1. Al2SbAs (112) surface (P-4m2, tetragonal): DFT-r2SCAN specific surface energy 0.69 J/m^2
2. ZrNb2C3 (103) surface (Immm, orthorhombic): DFT-r2SCAN specific surface energy 1.59 J/m^2
3. Th2SeI2 (0001) surface (R-3m, rhombohedral): r²SCAN+rVV10 specific surface energy 0.12 J/m^2
4. aluminum telluride (201) surface (Cc, monoclinic): r²SCAN+rVV10 specific surface energy 0.44 J/m^2
5. ScMn6Sn4Ge2 (0001) surface (P6/mmm, hexagonal): DFT-r2SCAN specific surface energy 0.81 J/m^2
6. Li4Sr3Si2N6 (C2/m), (11-2) surface: DFT-r2SCAN specific surface energy 0.93 J/m^2
7. WMn3B4 (100) surface (Pm, monoclinic): DFT-r2SCAN specific surface energy 2.83 J/m^2
8. Sn4As3 (10-17) surface (R-3m, rhombohedral): r²SCAN+rVV10 specific surface energy 0.55 J/m^2
9. β-Ta2H (C222), (110) surface: DFT-r2SCAN specific surface energy 2.45 J/m^2
10. α-molybdenum monoboride (110) surface: DFT-r2SCAN specific surface energy 2.80 J/m^2
11. Ca6Al2O (31-1) surface (C2/m, monoclinic): DFT-r2SCAN specific surface energy 0.60 J/m^2
12. Th6N5 (021) surface (C2/m, monoclinic): DFT-r2SCAN specific surface energy 1.40 J/m^2
13. RbScO2 (10-14) surface (R-3m, rhombohedral): DFT-r2SCAN specific surface energy 0.46 J/m^2
14. Na2Zn2O3 (P21/c), (001) surface: DFT-r2SCAN specific surface energy 0.79 J/m^2
15. Gd2ReO5 (101) surface (P4/n, tetragonal): DFT-r2SCAN specific surface energy 1.08 J/m^2
16. calcium thiogallate (110) surface (P2_1/c, monoclinic): DFT-r2SCAN specific surface energy 0.55 J/m^2